Formula; Symmetry; Case; Functional; Result; lab value
MnIn; P6/mmm, #191; +2% uniaxial strain along [11-20]; PBEsol; lowest zone-center optical phonon frequency (negative if imaginary) 37.17 1/cm; -
Hf2Se4BrCl3; P1, #1; -; PET-OMAD-S+D3(BJ) (machine-learned potential); "isotropic shear modulus μ (Hill approximation) 17.79 GPa; Young's modulus (Voigt–Reuss–Hill average) 45.13 GPa; highest Gamma-point phonon wavenumber of the calculated cell 312.5 1/cm; ΔH_mix relative to HfSe2Cl2 (P-1) and HfSe2Br2 (P-1) 1.320 meV/atom; polycrystalline Poisson's ratio ν (Hill average) 0.268"; -
Mg3HgTe4; P-43m, #215; at 6 GPa; r2SCAN; calculated band gap Eg 1.7 eV; -
Ag2HgGeTe2S2; C2, #5; -; r2SCAN; "average distance d_avg from S to the 4 nearest atoms 2.501 Å; average distance d_avg from Te to the 4 nearest atoms 2.765 Å"; -
WTiSiN; Pmm2; -; r2SCAN+D3(BJ)-ATM; E_form -0.5 eV per atom; -
BeCd2Te3; P3m1; -; M06-SX; calculated band gap Eg 2.0 eV; -
Zr4ZnSn; I422, #97; -; r2SCAN; V/N 22 A^3/atom; -
CuAlTe2 (copper aluminum ditelluride); Pm, #6; at 2 GPa; DD-PBE0; calculated band gap Eg 1.1 eV; CuAlTe2 (I-42d) at ambient pressure: band gap 2.06 eV